We ran DFT-r2SCAN on the point defect Fe_Rh in cubic intermetallic RhAl (Pm-3m, #221) (rich limits set by the pure elements or spontaneous vacancies, ignoring other compounds) (remark: not checked against measurements) and found that its Fe impurity formation energy in the Rh-rich limit, referenced to bulk Fe is 1.59 eV and its Fe impurity formation energy in the Al-rich limit, referenced to bulk Fe is -0.19 eV.
We ran DFT-r2SCAN on In_i in amorphous Ta75Si25 (relaxed from the largest voids, mean over sites) (remark: not checked against measurements; a learned potential made the glass) and found that its solution energy with bulk indium as the reference state is 2.59 eV.